Task: estimate the DFT (PBEsol) result for a neutral La-site vacancy (next to 6 Te) in cubic La4PoTe3 in #221 (32-atom host supercell).
Answer: DOS within ~0.4 eV of E_F 0.641 states/eV per atom